Calculated properties

ZrSSe (space group P$\bar{3}$m1, No. 164) | PBE+D3(BJ) | elastic stiffness constant C$_{44}$ 13.57 GPa
In2Ga3N5 (space group R3m) | GFN1-xTB (tight binding) | elastic stiffness constant C$_{44}$ 36.76 GPa